* fluorinated α-Al2O3(0001), with 15.3 F per nm², ligand transfer F* + SiHCl(CH3)2 → H* + SiFCl(CH3)2, which hands H to a top Al atom (originally bonded to 3 O and 3 F), 1.37 nm² cell: r²SCAN+rVV10 product-state length of the new H-Al bond 1.66 angstrom